First-principles data

compound, case, functional, remark, result
amorphous InGaZnO₄ generated with a cooling rate of 270 K/ps, "In atom (with a share of the trapped electrons; neighbours O at 2.09, 2.13 and 2.36 Å; nearest metal In at 2.74 Å; 2.5 Å from the defect) at an O vacancy holding one H (charge -1; as H on metal; the missing O was bonded to 2 In and 2 Zn; nearest metals Zn at 1.9 Å, In at 2.0 Å, In at 2.5 Å, Zn at 2.8 Å and In at 3.5 Å)", DFT (r2SCAN), "not checked against measurements; a learned potential made the glass; metals trap two of the electrons, and in HSE06 such forms are almost never as stable as charge +1; includes a lasting rearrangement of the glass; without the cell's charged background, about 0.2 eV higher per unit of positive charge; with the core hole its sign may differ", initial-state In 1s binding-energy shift (relative to its element's mean in the defect-free film) 0.40 eV; initial-state In 1s binding-energy shift (relative to the same atom without the defect) -0.08 eV
amorphous SiO2 with 4.1 OH per nm², "intact adsorbed Al(NMe2)3, coverage 0.69 per nm²", r²SCAN on r²SCAN+rVV10 geometries, "one small patch, and a learned potential made the glass; the surface is metastable, as it has a lower form; at best metastable, as a reacted form is lower", shift of the vacuum level by the adsorbate (relative to the adsorbate-free surface) -0.68 eV